r2SCAN+rVV10 run on orthorhombic La₄AsO₄I in #65 finished: density = 6.33 g/cm³, cohesive energy = 6.44 eV/atom